HSE06 predicts that C on B's site next to O on N's site in BN [F-43m] (in its lowest form at each charge) (remark: not checked against measurements) has a (1+/0) charge transition level above the VBM of 4.17 eV, a pressure coefficient of the (+1/0) transition level relative to the valence band maximum of 2 meV/GPa and a shift per unit pressure of the (+1/0) trap depth measured from the conduction band edge, EC − ET of 1 meV/GPa.
r2SCAN predicts that an additional C atom in a-Ti35Si22N43 (one cell, most favorable site, Ti–2.04/2.11/2.11/2.12/2.15/2.18 Å) (remark: a most stable site has a host atom moved to another place, and a lower one may have been missed; a learned potential made the glass) has a lowest of the three C vibrational frequencies with host atoms fixed of 558 cm⁻¹, a middle of the three C normal-mode frequencies in a rigid host of 626 cm⁻¹ and a C vibrational frequency (frozen host, highest of three modes) of 666 cm⁻¹.
HSE06 on r2SCAN geometries predicts that a Zn atom (bonded to 4 O; to 5 O without the defect; 3.80 Å from the defect) at interstitial H (charge -1; as a hydroxyl; nearest metals Zn at 2.4 Å, Zn at 2.4 Å, Zn at 2.4 Å, Zn at 2.4 Å and In at 2.5 Å) in amorphous In-Zn mixed oxide with a molar In-to-Zn ratio of 1:2 (remark: such values missed their lab check; a learned potential made the glass; it may ionize in a larger cell; metals trap two of the electrons, and in HSE06 such forms are almost never as stable as charge +1) has a zinc-67 quadrupolar coupling C_Q of -37.9 MHz.
r2SCAN+rVV10 on r2SCAN geometries gives cleavage through a sheet of Cu on Mo sites in the (100) plane of molybdenum [Im-3m, cubic] (Γ_Cu = 2.52 nm⁻² (1 per 4 primitive 2D cells), cell charge q = 0, cleaved between atomic planes spaced by 1.58 Å) (remark: not checked against measurements; r2SCAN probably overstates the clean faces' magnetism) a relaxed work of separation W_sep (both surfaces combined) of 6.69 J m⁻².
r2SCAN on HSE06 geometries predicts that Ga on Si's site next to Sn on Si's site in α-quartz SiO2 [P3221] (charge 0, spin 1/2, about C1 symmetry, nucleus: O with 1 Si at 1.59 Å and 1 Ga at 1.75 Å, 2.78 Å from the atom with the most spin) has a ¹⁷O quadrupolar coupling constant CQ of -4.97 MHz and a Voronoi spin population of the atom of 0.045 electrons.
binary-encounter-Bethe (BEB) theory on G0W0 levels//ωB97X-D3(BJ) gives gaseous La(CF3)2 (name: bis(trifluoromethyl)lanthanum) (remark: not checked against measurements) a total cross section for ionization by electron impact at 50 eV of 14.1 Å², a total cross section for ionization by electron impact at 70 eV of 15.8 Å², a total cross section for ionization by electron impact at 100 eV of 16.3 Å², a total cross section for ionization by electron impact at 200 eV of 14.3 Å², a total cross section for ionization by electron impact at 500 eV of 9.12 Å² and a total cross section for ionization by electron impact at 1000 eV of 5.74 Å².
HISS gives a copper substitutional on titanium in rutile titanium dioxide [P42/mnm, tetragonal] (spin magnetic moments of 2 and 1 μB in charge states -1 and -2, respectively) (remark: depends on the cell's size; this method missed its lab check) a (1-/2-) charge transition level above the VBM of 1.11 eV and a (1-/2-) charge transition level below the CBM of 3.04 eV.
r2SCAN predicts that K migration by the vacancy mechanism in Ti2AlC [P63/mmc] (on Al's site, paired with a vacancy of Al) (remark: not checked against measurements; a structure wasn't relaxed in its final electronic state; activation energies built on it missed their lab check) has an Em in the (001) plane of 0.85 eV and an E_saddle,max (solute hops) − E_min (solute–vacancy pair) of 0.12 eV.
r2SCAN gives titanium at an interstitial site in bixbyite dysprosium oxide (remark: the spin is unsure; a lower state may be missing; 4f moments left out) a Ti site-projected magnetic moment inside the PAW augmentation sphere, defect charge +2 of 1.47 μ_B, a Ti site-projected magnetic moment inside the PAW augmentation sphere, defect charge +1 of 1.96 μ_B and a Ti site-projected magnetic moment inside the PAW augmentation sphere, defect charge 0 of 1.42 μ_B.
binary-encounter-Bethe (BEB) theory on Hartree-Fock orbitals with an ωB97M-V threshold predicts that gaseous CrO2 (name: chromium dioxide) (remark: not checked against measurements; its ionization threshold is unsure) has a total cross section for ionization by electron impact at 12 eV of 0.113 Å², a total cross section for ionization by electron impact at 15 eV of 0.480 Å², a total cross section for ionization by electron impact at 20 eV of 1.59 Å², a total cross section for ionization by electron impact at 30 eV of 3.30 Å² and a total cross section for ionization by electron impact at 50 eV of 4.95 Å².
G0W0@ωB97X-D3(BJ)//ωB97X-D3(BJ) gives gaseous ScFCl2 (name: dichlorofluoroscandium) (remark: not checked against measurements) a binding energy of occupied level 7, counted from the highest, with levels of like energy grouped of 24.4 eV and a binding energy of occupied level 8, counted from the highest, with levels of like energy grouped of 35.5 eV.
r2SCAN+rVV10 predicts that an M-phase (P21/c) Hf0.5Zr0.5O2 (-111) film with 6 layers of metal ions and vacuum on both sides (Hf and Zr in alternate planes, with 2 H2O taken up on each face, doped with 2 Y for Hf and 1 O vacancy per 44 Å² cell, dopants in the second cation layer at the face with the higher vacuum level before doping) (remark: not checked against measurements; sensitive to the arrangement of H) has a doping-induced change in the vacuum-level step (face with the higher undoped vacuum level minus face with the lower) of -0.14 eV.
r2SCAN+rVV10 on r2SCAN geometries gives the recoil ejection of SiH3 from the surface of H-capped Si(110) (one H per top Si) after extra H uptake of 3.2 per nm² (surface-normal impulse toward the vacuum on all of SiH3, linked to the slab by 1 Si–Si bond, its Si located 0.91 Å below the uppermost atom, 1.25 nm² cell at 0 K) (remark: the same calculation in r2SCAN missed its lab check on differences between elements' cohesive energies) a rigid separation energy of neutral SiH3 from the surface (no atoms relaxed) of 3.04 eV.
HSE06 ΔSCF on r2SCAN geometries predicts that a Zn atom (neighbours O at 1.94, 1.97 and 2.03 Å; H at 1.67 Å; nearest metal Zn at 2.91 Å; 1.67 Å from the defect) at interstitial H (charge -1; as H on metal; nearest metals Zn at 1.7 Å, Ga at 1.8 Å, In at 2.6 Å, Ga at 3.0 Å and Zn at 3.0 Å) in In-Ga-Zn oxide (amorphous, 2:1:3 metal atomic ratio) (remark: not checked against measurements; a learned potential made the glass; usually not the lowest form at this charge; without the cell's charged background, about 0.2 eV higher per unit of positive charge) has a Zn 2p BE shift vs. mean Zn BE of the defect-free film of -0.04 eV.
optB86b-vdW on r2SCAN geometries predicts that an indium substitutional on tungsten in tungsten mononitride [Pm-3m, cubic] (rich limits from the elemental reference phases or the onset of spontaneous vacancy formation, neglecting secondary compound phases) (remark: not checked against measurements) has a defect formation energy of dissolved In, W-rich chemical potentials, bulk In reference of 3.96 eV and a defect formation energy of dissolved In, N-rich chemical potentials, bulk In reference of 2.88 eV.
HSE06 on r2SCAN geometries gives Si-doped InSb (F-43m, 9.0×10²⁰ cm⁻³, 6.25% of Sb sites substituted) (periodic impurity array (q = 0), undoped r2SCAN+rVV10 latt. params., w/o SOC) (remark: not checked against measurements) a hole Fermi energy Ev − EF of the undoped host at equal hole density in the rigid-band approximation of 0.313 eV and a DOS(EF) of the pristine host under equivalent rigid-band hole doping of 4.7e+21 per eV per cm³.
transition-state theory with Eckart tunneling on r2SCAN-D4//ωB97X-D3(BJ) gives the gas-phase chlorination of the Pt precursor MeCpPtMe3 by TiCl4 to MeCpPtMe2Cl, with Ti(CH3)Cl3 as coproduct (remark: not checked against measurements) a log₁₀[k∞(100 °C)/(cm³ molec⁻¹ s⁻¹)] of -39.7, a log₁₀[k∞(200 °C)/(cm³ molec⁻¹ s⁻¹)] of -34.7, a log₁₀[k∞(300 °C)/(cm³ molec⁻¹ s⁻¹)] of -31.3 and a log₁₀[k∞(400 °C)/(cm³ molec⁻¹ s⁻¹)] of -29.0.
one-shot HSE06 on r2SCAN+rVV10 orbitals and geometries gives a free-standing (11-20) film of 8 cation layers cut from hexagonal (P-3m1) La2O3 (reference cell for hkl: 3.9 × 3.9 × 6.1 Å, adsorbate loading per face: 2 HF per 41 Å²) (remark: not checked against measurements; sensitive to the arrangement of H; the k-mesh can miss a band edge) an ionisation potential averaged over the two faces of 5.92 eV, an electron affinity averaged over both surfaces of 0.77 eV and a calculated Eg (counting any surface states) of 5.15 eV.
HSE06 on r2SCAN geometries gives an O atom (bonded to 1 Ga and 2 Zn at 1.81 to 2.05 Å) in amorphous Ga-Zn mixed oxide with a molar Ga-to-Zn ratio of 1:1 (quenched, defect-free, sample ID 3) (remark: such values missed their lab check; a learned potential made the glass) an oxygen-17 quadrupolar coupling C_Q of 3.78 MHz.
r2SCAN+rVV10 predicts that the band of the rock of CH3 bonded to Si (mixed with the antisymmetric Si-C stretch of CH3 bonded to Si; the 3rd highest in wavenumber of 3 such; 3 modes per cell) at the reacting site after the step S-H* + SiMe3(NMe2) → S-SiMe3* + HNMe2 on Ge(100)-2×1 saturated with one SH and one H per dimer (SH groups aligned on one side of the row) (in-plane cell area of 1.3 nm²) (remark: not checked against measurements; the product may have lower forms) has an IR band intensity per simulation cell (electric field along the surface normal) of 0.4 km/mol.
r2SCAN+rVV10 gives 2H-WSe2 (P63/mmc) with Re on 2% of the W sites (3.2×10²⁰ cm⁻³) (bulk layered crystal, periodic array of neutral dopants, at the undoped r2SCAN+rVV10 lattice, a competing form, site symmetry -6m2) (remark: not checked against measurements) a relative energy with respect to the preferred configuration with site symmetry mm2 of 0.06 eV, a ⟨dNN⟩ around Re of 2.516 angstrom and a deviation of the rhenium position from the ideal site of 0.00 angstrom.
HSE06 on r2SCAN geometries predicts that an In atom (bonded to 6 O at 2.07 to 2.32 Å) in amorphous In-Ga mixed oxide with a molar In-to-Ga ratio of 2:1 (quenched, defect-free, sample ID 7) (remark: such values missed their lab check, which had only other elements; a learned potential made the glass) has a quadrupole coupling constant C_Q of ¹¹⁵In of 234 MHz.
HSE06 ΔSCF on r2SCAN geometries gives an O atom (of a hydroxyl; neighbours Ga at 1.86 Å (which has 4 O), Zn at 2.07 Å (5 O); H at 0.969 Å; 0.97 Å from the defect) at interstitial H (charge -1; as a hydroxyl; nearest metals Ga at 2.3 Å, Zn at 2.5 Å, Zn at 3.0 Å, In at 3.2 Å and Zn at 3.4 Å) in In-Ga-Zn oxide (amorphous, 1:3:2 metal atomic ratio) (remark: a learned potential made the glass; metals trap two of the electrons, and in HSE06 such forms are almost never as stable as charge +1; without the cell's charged background, about 0.2 eV higher per unit of positive charge) an O 1s BE shift vs. mean O BE of the defect-free film of 1.94 eV.
HSE06 on r2SCAN geometries gives a Zn atom (bonded to 4 O at 1.95 to 2.16 Å) in amorphous Ga-Zn oxide (Ga:Zn = 1:5) (defect-free, quenched sample 5) (remark: such values missed their lab check; a learned potential made the glass) a zinc-67 quadrupolar coupling C_Q of 27.7 MHz.